Calculated properties

According to LAK on r2SCAN geometries, an O atom (bonded to 1 In, 1 Ga and 1 Zn; 2.70 Å from the defect) at interstitial H (charge -1; as a hydroxyl; nearest metals Ga at 2.4 Å, In at 2.5 Å, Zn at 2.5 Å, In at 2.8 Å and In at 2.8 Å) in InGaZnO4 (amorphous, quench rate = 270 K/ps) (remark: such values missed their lab check; a learned potential made the glass; metals trap two of the electrons, and in HSE06 such forms are almost never as stable as charge +1; includes a lasting rearrangement of the glass) has a C_Q (e²qQ/h) of ¹⁷O of 3.97 MHz.
According to LAK on r2SCAN geometries, an O atom (bonded to 2 In and 2 Zn; 3.82 Å from the defect) at interstitial H (charge -1; as a hydroxyl; nearest metals Zn at 2.3 Å, Zn at 2.4 Å, In at 2.7 Å, Zn at 2.7 Å and Zn at 2.8 Å) in amorphous In-Zn oxide (In:Zn = 1:3) (remark: such values missed their lab check; a learned potential made the glass; it may ionize in a larger cell; metals trap two of the electrons, and in HSE06 such forms are almost never as stable as charge +1; the sign means little, as η is near 1) has a C_Q (e²qQ/h) of ¹⁷O of -1.56 MHz.
According to LAK on r2SCAN geometries, an O atom (bonded to 3 Ga; 2.56 Å from the defect) at interstitial H (charge -1; as H on metal; nearest metals Ga at 1.5 Å, Zn at 2.6 Å, Ga at 3.0 Å, Ga at 3.0 Å and Ga at 3.1 Å) in amorphous In-Ga-Zn oxide (In:Ga:Zn = 1:3:2) (remark: such values missed their lab check; a learned potential made the glass; usually not the lowest form at this charge) has a C_Q (e²qQ/h) of ¹⁷O of 4.61 MHz.
According to HSE06 on r2SCAN geometries, an O atom (bonded to 4 Zn; 3.86 Å from the defect) at interstitial H (charge -1; as a hydroxyl; nearest metals Zn at 2.3 Å, Zn at 2.4 Å, Zn at 2.4 Å, Zn at 2.5 Å and In at 2.8 Å) in amorphous In-Zn mixed oxide with a molar In-to-Zn ratio of 1:5 (remark: such values missed their lab check; a learned potential made the glass; it may ionize in a larger cell; metals trap two of the electrons, and in HSE06 such forms are almost never as stable as charge +1) has a C_Q (e²qQ/h) of ¹⁷O of 2.58 MHz.
According to DFT-r2SCAN, an O atom (bonded to 1 Ga and 3 Zn; 2.43 Å from the defect) at interstitial H (charge -1; as H on metal; nearest metals Ga at 1.7 Å, Zn at 2.0 Å, Zn at 2.4 Å, Zn at 2.8 Å and Zn at 3.2 Å) in amorphous In-Ga-Zn-O (In:Ga:Zn = 2:1:3) (remark: such values missed their lab check; a learned potential made the glass; usually not the lowest form at this charge; the sign means little, as η is near 1) has a C_Q (e²qQ/h) of ¹⁷O of 2.74 MHz and a quadrupole asymmetry parameter η of 0.90.
According to HSE06 on r2SCAN geometries, an O atom (bonded to 1 In, 1 Ga and 1 Zn; 3.17 Å from the defect) at an O vacancy (charge +2; the missing O was bonded to 3 In and 1 Zn; nearest metals In at 2.4 Å, In at 2.5 Å, In at 2.6 Å, Zn at 2.8 Å and In at 3.5 Å) in amorphous In-Ga-Zn-O (In:Ga:Zn = 3:1:2) (remark: such values missed their lab check; a learned potential made the glass) has a C_Q (e²qQ/h) of ¹⁷O of -3.48 MHz.
At the HSE06 on r2SCAN geometries level, an O atom (bonded to 1 Ga and 3 Zn; 2.67 Å from the defect) at interstitial H (charge -1; as H on metal; nearest metals Zn at 1.7 Å, Zn at 1.9 Å, Zn at 2.3 Å, Zn at 2.8 Å and Zn at 3.0 Å) in amorphous Ga-Zn mixed oxide with a molar Ga-to-Zn ratio of 1:1 (remark: such values missed their lab check; a learned potential made the glass; usually not the lowest form at this charge; includes a lasting rearrangement of the glass) shows a C_Q (e²qQ/h) of ¹⁷O of 2.25 MHz.
According to HSE06 on r2SCAN geometries, an O atom (bonded to 2 In and 1 Ga; 2.89 Å from the defect) at interstitial H (charge -1; as a hydroxyl; nearest metals In at 2.4 Å, In at 2.5 Å, In at 2.6 Å, Ga at 2.9 Å and In at 2.9 Å) in amorphous In-Ga oxide (In:Ga = 3:1) (remark: such values missed their lab check; a learned potential made the glass; it may ionize in a larger cell; metals trap two of the electrons, and in HSE06 such forms are almost never as stable as charge +1) has a C_Q (e²qQ/h) of ¹⁷O of 5.60 MHz.
At the LAK on r2SCAN geometries level, an O atom (bonded to 3 In and 1 Zn; 3.22 Å from the defect) at interstitial H (charge +1; as a hydroxyl; nearest metals Zn at 2.3 Å, In at 2.6 Å, In at 2.7 Å, In at 2.8 Å and In at 2.9 Å) in amorphous In-Ga-Zn oxide (In:Ga:Zn = 5:1:3) (remark: such values missed their lab check; a learned potential made the glass) shows a C_Q (e²qQ/h) of ¹⁷O of 2.94 MHz.
At the LAK on r2SCAN geometries level, an O atom (bonded to 3 In; 3.26 Å from the defect) at an O vacancy holding two H (charge 0; as two H on metals; the missing O was bonded to 4 In; nearest metals In at 2.0 Å, In at 2.2 Å, In at 2.3 Å, In at 2.6 Å and In at 3.7 Å) in amorphous In2O3 (remark: such values missed their lab check; a learned potential made the glass) shows a C_Q (e²qQ/h) of ¹⁷O of 4.32 MHz.
According to DFT-r2SCAN, an O atom (bonded to 2 Ga and 1 Zn at 1.84 to 2.01 Å) in amorphous Ga-Zn mixed oxide with a molar Ga-to-Zn ratio of 2:1 (non-defective cell, melt-quench realization 2) (remark: such values missed their lab check; a learned potential made the glass) has a C_Q (e²qQ/h) of ¹⁷O of 5.41 MHz and a quadrupole asymmetry parameter η of 0.36.
According to HSE06 on r2SCAN geometries, an O atom (bonded to 2 In and 1 Ga at 1.87 to 2.17 Å) (the lower in coupling of 2 such) in amorphous In-Ga-Zn oxide (In:Ga:Zn = 2:1:1) (defect-free, quenched sample 7) (remark: such values missed their lab check; a learned potential made the glass) has a C_Q (e²qQ/h) of ¹⁷O of 4.26 MHz.
At the LAK on r2SCAN geometries level, an O atom (bonded to 3 In and 1 Ga; 2.97 Å from the defect) at interstitial H (charge -1; as H on metal; nearest metals In at 1.7 Å, In at 2.4 Å, In at 3.1 Å, Zn at 3.3 Å and Zn at 3.6 Å) in amorphous In-Ga-Zn-O (In:Ga:Zn = 4:2:3) (remark: such values missed their lab check; a learned potential made the glass; usually not the lowest form at this charge; the sign means little, as η is near 1) shows a C_Q (e²qQ/h) of ¹⁷O of 1.99 MHz.
At the LAK on r2SCAN geometries level, an O atom (bonded to 2 Ga and 2 Zn; 3.21 Å from the defect) at an O vacancy (charge +2; the missing O was bonded to 2 Ga and 2 Zn; nearest metals Ga at 2.1 Å, Zn at 2.4 Å, Zn at 2.8 Å, Ga at 3.0 Å and Zn at 3.4 Å) in amorphous Ga-Zn mixed oxide with a molar Ga-to-Zn ratio of 1:2 (remark: such values missed their lab check; a learned potential made the glass; includes a lasting rearrangement of the glass) shows a C_Q (e²qQ/h) of ¹⁷O of -4.13 MHz.
According to HSE06 on r2SCAN geometries, an O atom (bonded to 1 In and 2 Ga; to 1 In and 3 Ga without the defect; 3.58 Å from the defect) at interstitial H (charge -1; as a hydroxyl; nearest metals In at 2.6 Å, Ga at 2.6 Å, In at 2.6 Å, Ga at 2.9 Å and Ga at 3.3 Å) in amorphous In-Ga-Zn-O (In:Ga:Zn = 1:2:1) (remark: such values missed their lab check; a learned potential made the glass; metals trap two of the electrons, and in HSE06 such forms are almost never as stable as charge +1; includes a lasting rearrangement of the glass; the sign means little, as η is near 1) has a C_Q (e²qQ/h) of ¹⁷O of -5.07 MHz.
At the LAK on r2SCAN geometries level, an O atom (bonded to 3 In and 1 Ga at 1.94 to 2.51 Å) in amorphous In-Ga mixed oxide with a molar In-to-Ga ratio of 2:1 (non-defective cell, melt-quench realization 1) (remark: such values missed their lab check; a learned potential made the glass) shows a C_Q (e²qQ/h) of ¹⁷O of -2.53 MHz.
According to HSE06 on r2SCAN geometries, an O atom (bonded to 3 In and 1 Zn; 3.46 Å from the defect) at interstitial H (charge +1; as a hydroxyl; nearest metals Zn at 2.3 Å, In at 2.6 Å, In at 2.6 Å, Zn at 2.6 Å and In at 2.9 Å) in amorphous In-Zn mixed oxide with a molar In-to-Zn ratio of 2:1 (remark: such values missed their lab check; a learned potential made the glass) has a C_Q (e²qQ/h) of ¹⁷O of 1.83 MHz.
At the DFT-r2SCAN level, an O atom (bonded to 1 In and 3 Zn; 3.49 Å from the defect) at an O vacancy (charge 0; the missing O was bonded to 2 Ga and 2 Zn; nearest metals Ga at 1.4 Å, Ga at 1.6 Å, Zn at 2.1 Å, Zn at 2.5 Å and Zn at 3.3 Å) in amorphous In-Ga-Zn oxide (In:Ga:Zn = 1:3:6) (remark: such values missed their lab check; a learned potential made the glass) shows a C_Q (e²qQ/h) of ¹⁷O of 2.32 MHz and a quadrupole asymmetry parameter η of 0.86.
At the LAK on r2SCAN geometries level, an O atom (bonded to 2 In and 2 Zn; to 2 In and 1 Zn without the defect; 3.42 Å from the defect) at interstitial H (charge -1; as a hydroxyl; nearest metals Zn at 2.5 Å, Ga at 2.5 Å, Zn at 2.5 Å, In at 2.6 Å and In at 2.8 Å) in amorphous In-Ga-Zn oxide (In:Ga:Zn = 3:1:1) (remark: such values missed their lab check; a learned potential made the glass; it may ionize in a larger cell; metals trap two of the electrons, and in HSE06 such forms are almost never as stable as charge +1; includes a lasting rearrangement of the glass) shows a C_Q (e²qQ/h) of ¹⁷O of 3.46 MHz.
According to DFT-r2SCAN, an O atom (of a hydroxyl; neighbours Ga at 1.83 Å (which has 4 O), Ga at 2.16 Å (4 O); H at 0.976 Å; 0.98 Å from the defect) at an O vacancy holding two H (charge +2; as one H on metal and a hydroxyl; the missing O was bonded to 3 Ga; nearest metals Ga at 2.0 Å, Ga at 2.2 Å, Ga at 2.6 Å, Ga at 3.2 Å and Ga at 3.4 Å) in amorphous In-Ga mixed oxide with a molar In-to-Ga ratio of 1:5 (remark: such values missed their lab check; a learned potential made the glass; the sign means little, as η is near 1) has a C_Q (e²qQ/h) of ¹⁷O of 6.91 MHz and a quadrupole asymmetry parameter η of 0.80.
At the DFT-r2SCAN level, an O atom (bonded to 3 Ga; 2.12 Å from the defect) at interstitial H (charge -1; as a hydroxyl; nearest metals Ga at 2.3 Å, Ga at 2.5 Å, Ga at 2.6 Å, Ga at 2.9 Å and Ga at 3.2 Å) in amorphous Ga2O3 (remark: such values missed their lab check; a learned potential made the glass; metals trap two of the electrons, and in HSE06 such forms are almost never as stable as charge +1; includes a lasting rearrangement of the glass) shows a C_Q (e²qQ/h) of ¹⁷O of 5.12 MHz and a quadrupole asymmetry parameter η of 0.37.
According to LAK on r2SCAN geometries, an O atom (bonded to 3 Ga; 3.93 Å from the defect) at an O vacancy holding two H (charge +2; as one H on metal and a hydroxyl; the missing O was bonded to 4 Ga; nearest metals Ga at 1.8 Å, Ga at 2.0 Å, Ga at 2.2 Å, Ga at 2.2 Å and Ga at 3.3 Å) in amorphous In-Ga mixed oxide with a molar In-to-Ga ratio of 1:2 (remark: such values missed their lab check; a learned potential made the glass) has a C_Q (e²qQ/h) of ¹⁷O of 4.77 MHz.
According to HSE06 on r2SCAN geometries, an O atom (bonded to 3 In and 1 Zn; 3.35 Å from the defect) at an O vacancy (charge +2; the missing O was bonded to 3 In and 1 Zn; nearest metals Zn at 2.1 Å, In at 2.2 Å, In at 2.5 Å, In at 2.7 Å and Zn at 3.4 Å) in amorphous In-Zn mixed oxide with a molar In-to-Zn ratio of 1:1 (remark: such values missed their lab check; a learned potential made the glass) has a C_Q (e²qQ/h) of ¹⁷O of -5.04 MHz.
At the LAK on r2SCAN geometries level, an O atom (bonded to 2 In and 1 Ga at 1.86 to 2.11 Å) (the lower in coupling of 2 such) in amorphous In-Ga-Zn-O (In:Ga:Zn = 3:2:1) (non-defective cell, melt-quench realization 2) (remark: such values missed their lab check; a learned potential made the glass) shows a C_Q (e²qQ/h) of ¹⁷O of 4.78 MHz.